First-principles data

formula	system	method	remark	ΔE_seg (bulk Mo substitutional reference, negative = exothermic segregation) [eV]
Zn atom at the Σ3 twist boundary on the (110) plane of bcc Mo	substitutional at the most compressed Mo site, one solute per 0.84 nm²	r2SCAN	this method missed its lab check	0.12